DFT results

r²SCAN predicts that orthorhombic Sn2CoCu4Ag (Pmm2) (remark: doubtful: the cells may be in different spin or electronic states, so their differences needn't come from the stated change) has a lattice constant b of 5.679 Å, a density of 9.220 g/cm³, a mean distance to the nearest neighbour of 2.630 Å, a shortest distance from Sn to its first shell of neighbours of 2.672 Å and a longest distance from Sn to its first shell of neighbours of 3.057 Å.
sX-LDA gives rock-salt BaO (+4.5% shear, axes [001] and [110]) a calculated band gap of 2.83 eV. As measured, unstrained BaO (NaCl structure, Fm-3m) has a band gap of 3.98 eV (2 K, direct, at X).
LDA gives monoclinic WCuSr2O6 (C2/m) (remark: doubtful: it includes the strain energy of another functional's geometry) a formation energy of -2.71 eV per atom.
GGA-PBEsol gives IrAlO4 (Pmmm) (Pmmm order with 50% unlike pairs) a formation energy of -1.72 eV per atom.
PBEsol+D3 gives tetragonal Ga2S3 (I4_1md) ([001] axis strained uniaxially by -1%) (remark: doubtful) a mean electron effective mass of 0.32 electron masses.
PET-OMAD-S (machine-learned potential) gives tetragonal Al3Ni4MgCa2 (P-4m2) ([001] axis strained uniaxially by +0.8%) a volume of 16.9 Å³ per atom.
PET-OMat-S (machine-learned potential) predicts that MnFe14Co (Cmmm) has a formation energy of 0.01 eV per atom.
r²SCAN gives Sn6GeSi3 (R3m) a calculated band gap of 0.00 eV.
r2SCAN+D3(BJ) gives tetragonal TeO3 (P-42_1c) a density of 6.104 g/cm³, a mean distance to the nearest neighbour of 1.868 Å, a lattice constant a of 8.916 Å, a lattice constant c of 4.807 Å and a mean distance from the Te site to its 2 nearest neighbours of 1.854 Å. Experimentally, TeO3 (R-3c) has a density of 5.08 g/cm³ (288 to 298 K).
GGA-PBEsol predicts that orthorhombic In2Ni5 (Cccm) has an elastic Debye temperature of 362.1 K.
HISS predicts that orthorhombic PbSrPI (Pmm2) (lattice fixed to that of SrPbPBr) has an onset of strong absorption (10 per μm) of 2.283 eV, a reflectance at 589 nm of 27.21 %, a refractive index at 589 nm of 3.148, an extinction coefficient at 589 nm of 0.304, a refractive index at 193 nm of 1.397 and an extinction coefficient at 193 nm of 1.686.
rev-vdW-DF2 predicts that AlAsSiS (P3m1) has a mean electron effective mass of 0.50 electron masses.
HSE gives InTaO4 (Cmcm) (-0.8% biaxial strain in the (001) plane) a calculated band gap of 4.68 eV.
LDA predicts that KTlCdSnS4 (I222) (remark: doubtful) has a hole mass (harmonic mean over directions) of 2.833 m_e.
rSCAN predicts that tetragonal AuAgBa2Te2F2 (P-4m2) has a hole mass (harmonic mean over directions) of 0.490 m_e.
GGA-PBEsol predicts that triclinic NiCoPd2Sb8 (P-1) ((001) biaxial strain, ε = +0.75%) has a volume of 21.3 Å³ per atom.